Crystal	Space group	Method	Result
Ta2V2AuC3	P63/mmc	DFT (r2SCAN)	barycentre of the filled part of the C 2p band referenced to the Fermi energy -4.68 eV
Y4GeCBi	Cmcm	DFT (r2SCAN)	barycentre of the filled part of the C 2p band referenced to the Fermi energy -2.76 eV; electron occupation of the 6s subshell per bismuth atom 1.6; barycentre of the filled part of the Bi 6s band referenced to the Fermi energy -11.78 eV; electron occupation of the 6p subshell per bismuth atom 3.8; barycentre of the filled part of the Bi 6p band referenced to the Fermi energy -3.33 eV
La3CuGaSe7	P63	r2SCAN+rVV10	barycentre of the filled part of the Ga 4s band referenced to the Fermi energy -7.16 eV; electron occupation of the 4p subshell per gallium atom 1.8; electron occupation of the 4p subshell per selenium atom 4.6; barycentre of the filled part of the Se 4p band referenced to the Fermi energy -2.05 eV
EuNi2Sb2	I4/mmm	DFT (r2SCAN)	barycentre of the filled part of the Sb 5s band referenced to the Fermi energy -10.26 eV; electron occupation of the 5p subshell per antimony atom 3.6; barycentre of the filled part of the Sb 5p band referenced to the Fermi energy -3.85 eV
MnSbTe3	Pnma	r2SCAN+rVV10	barycentre of the filled part of the Te 5s band referenced to the Fermi energy -11.36 eV; electron occupation of the 5p subshell per tellurium atom 4.4; barycentre of the filled part of the Te 5p band referenced to the Fermi energy -2.93 eV
CuInTiTe3	P21/m	r2SCAN+rVV10	barycentre of the filled part of the Ti 3d band referenced to the Fermi energy -2.46 eV; electron occupation of the 5s subshell per tellurium atom 1.8; barycentre of the filled part of the Te 5s band referenced to the Fermi energy -11.80 eV; electron occupation of the 5p subshell per tellurium atom 4.5; barycentre of the filled part of the Te 5p band referenced to the Fermi energy -3.38 eV
Sn4SbAs5	I4/mmm	DFT (r2SCAN)	barycentre of the filled part of the Sb 5p band referenced to the Fermi energy -3.84 eV; electron occupation of the 4s subshell per arsenic atom 1.7; barycentre of the filled part of the As 4s band referenced to the Fermi energy -10.83 eV; electron occupation of the 4p subshell per arsenic atom 3.6; barycentre of the filled part of the As 4p band referenced to the Fermi energy -3.28 eV
Ni3Ga2S2	R-3m	DFT (r2SCAN)	barycentre of the filled part of the S 3p band referenced to the Fermi energy -4.82 eV